With HSE06 on r2SCAN geometries, we obtain for an O atom (bonded to 3 Ga; to 1 In and 2 Ga without the defect; 3.62 Å from the defect) at interstitial H (charge +1; as a hydroxyl; nearest metals Ga at 2.3 Å, Ga at 2.5 Å, Ga at 2.5 Å, Ga at 2.9 Å and Zn at 3.0 Å) in amorphous oxide with a metal composition of In:Ga:Zn = 2:3:1 (remark: such values missed their lab check; a learned potential made the glass; includes a lasting rearrangement of the glass) a ¹⁷O quadrupolar coupling constant C_Q of 5.18 MHz. Calculations on an O atom (bonded to 2 Ga and 1 Zn; 1.99 Å from the defect) at interstitial H (charge +1; as a hydroxyl; nearest metals Ga at 2.3 Å, Ga at 2.6 Å, Ga at 2.7 Å, Ga at 3.1 Å and Ga at 3.3 Å) in amorphous Ga-Zn mixed oxide with a molar Ga-to-Zn ratio of 2:1 with HSE06 on r2SCAN geometries (remark: such values missed their lab check; a learned potential made the glass; includes a lasting rearrangement of the glass) yield a ¹⁷O quadrupolar coupling constant C_Q of 4.35 MHz.